Computed values

divanadium nitride (V<sub>2</sub>N) (P-31m), Ru solute, rich conditions defined by equilibrium with the elemental solids or by vacancy formation energies falling to zero, other intermetallic or compound phases disregarded
functional: r2SCAN
remark: this method missed its lab check; this route is in doubt
equilibrium activation energy for diffusion by the V vacancy mechanism, relative to its most stable site (V-rich limit): 4.96 eV
activation energy for V-vacancy-mediated diffusion at equilibrium under N-rich conditions, referenced to the most stable site: 3.32 eV

VN (P-6m2), dissolved Al, rich limits set by the pure elements or spontaneous vacancies, ignoring other compounds
functional: RPBE on r2SCAN geometries
remark: the same calculation in r2SCAN missed its lab check; a structure wasn't relaxed in its final electronic state; this route is in doubt
equilibrium activation energy for diffusion by the V vacancy mechanism, relative to its most stable site (V-rich limit): 6.00 eV
activation energy for N-vacancy-mediated diffusion at equilibrium under V-rich conditions, referenced to the most stable site: 7.45 eV
activation energy for V-vacancy-mediated diffusion at equilibrium under N-rich conditions, referenced to the most stable site: 4.05 eV
equilibrium activation energy for diffusion by the N vacancy mechanism, relative to its most stable site (N-rich limit): 13.28 eV